amorphous SiO2 with 4.1 OH/nm², reaction O-H* + HfCp(NMe2)3 → O-Hf(C5H5)(NMe2)2* + HNMe2 (HfCp(NMe2)3 = (cyclopentadienyl)tris(dimethylamido)hafnium) at a full inhibitor layer of benzotriazole (bound by benzotriazole + OH* → C6H4N3* + H2O; 2.1 per nm²), less one molecule per cell,, 1.45 nm² cell, gas at 10 Pa / transition-state theory on r2SCAN+rVV10 (remark: not checked against measurements; from a constrained structure, not a true saddle; one patch of a glass that a learned potential made; the reference layer relaxed to a lower form; the slab has a lower form; with estimated vibrations) / Arrhenius activation energy of the reaction from the adsorbed state (250 °C): 0.07 eV / log10 of the prefactor of the reaction from the adsorbed state in s⁻¹ (250 °C): 10.2 / log10 of the rate constant of the reaction from the adsorbed state in s⁻¹ (250 °C): 9.6 / log10 of the reverse rate constant in s⁻¹ (250 °C): 6.4 / log10 of the reaction probability per collision (250 °C): -1.4